First-principles data

According to PBE, a (001) film of ScN (about 14 Å thick, with Ti for the outermost Sc) has a net magnetic moment of 0.01 μB/atom.
At the PBE level, an ordered Mg0.8Zn0.2O(110) slab (No. 87) (thickness t = 18.9 Å) (remark: doubtful: it includes the strain energy of another functional's geometry) shows a surface energy of 1.61 J/m2.
At the r2SCAN level, a TiAu4(110) slab (No. 87) (thickness t = 9.1 Å) shows a work function of 4.89 eV.
At the PBEsol level, a wurtzite CuH(10-10) slab (thickness t = 12.2 Å) shows a surface energy of 0.58 J/m2.
According to PBE, the (0001) surface of corundum-type Ti2O3 (R-3c) (4.6 Å film) has a work function of 3.28 eV. In the lab, Ti2O3 (R-3c) shows a work function of 3.9 eV (single crystal, (10-12) face, UHV cleaved).
According to PBE, a Cu2GaBS4(100) slab (No. 82) (thickness t = 12.7 Å) has an ionization energy of 5.47 eV.
According to rev-vdW-DF2, Sc substituting for Mo in BaMoO3 (Cmmm) (under +2% of biaxial strain in the (110) plane (on the ordered crystal's own axes), 16.7% Sc) has a density of states within about 0.4 eV of the Fermi level of 0.355 states/eV per atom.
According to LDA, a 2D sheet of rhombohedral InSe (1-layer-thick film) has a mean electron effective mass of 0.17 m_e.
At the PBE level, LiGaTaS4 (Imma) (remark: doubtful: it includes the strain energy of another functional's geometry) shows a formation energy of -0.89 eV/atom.
At the PBEsol level, the point defect Li_Mg in α-Mg (site fraction 1/36) shows a mean distance from the doped site to its 12 nearest neighbours of 3.152 Å and a change in volume per atom of -0.454 %.
At the PBE+D3 level, a RbTlO(100) slab (No. 129) (thickness t = 12.7 Å) shows a calculated band gap of 0.57 eV.
According to PBE, a slab cut parallel to the (10-10) plane of TaW2 (roughly 8 Å in thickness, a {211} face of the cubic parent, outermost tungsten substituted with molybdenum) has a density of states within about 0.2 eV of the Fermi level of 0.933 states/eV per atom.
At the PBE level, a Hf2TaC3(001) slab (No. 139) (thickness t = 13.7 Å) shows a mean distance to the nearest neighbour of 2.220 Å, a distance between the film's outermost nuclei of 11.35 Å and a shortest distance between two atoms of 2.178 Å.
At the r2SCAN level, the (11-20) surface of Ga3AlAs4 (P3m1) (8.0 Å film) shows an electron affinity of 3.77 eV.
According to HSE06@PBE, KZnP (No. 194) (at a (0001) biaxial strain of -1%) has a calculated widest gap near the Fermi level of 1.641 eV and a calculated gap between filled and empty levels of 1.641 eV.
According to vdW-DF2, LuTaO4 (No. 13) (remark: doubtful: it includes the strain energy of another functional's geometry) has a formation energy of -3.59 eV/atom.